DFT results

tetragonal AlCd₂AgSe₄ in I4̄2m, tetragonal by vdW-DF-cx → directionally averaged hole effective mass (harmonic mean) 0.299 m₀
rhombohedral IrRbSe₂ in R3m, rhombohedral by r²SCAN → directionally averaged hole effective mass (harmonic mean) 0.919 m₀
orthorhombic CaSr₃S₃O in Amm2, orthorhombic by r²SCAN → directionally averaged hole effective mass (harmonic mean) 0.822 m₀, highest Gamma-point phonon wavenumber of the calculated cell 320.8 cm-1, mixing enthalpy with respect to Cmmm Sr₃CaO₄ and Cmmm Sr₃CaS₄ 118.7 meV per atom
rhombohedral KHSe in R3m, rhombohedral by mTASK → directionally averaged hole effective mass (harmonic mean) 1.434 m₀